First-principles data

CuOsSc2 (P4/mmm, tetragonal) by OFR2 => density of states within about 0.2 eV of the Fermi energy 0.595 states/eV per atom, Fermi-surface average of vF 4.459 10⁵ m/s
CoMgNi3O8 (R-3m, rhombohedral), biaxial ε∥ = -3%, (11-20) plane by r2SCAN => density of states within about 0.4 eV of the Fermi energy 0.602 states/eV per atom, elastic strain energy 14.33 meV/atom, ⟨σ∥⟩ (tension positive) -8.030 GPa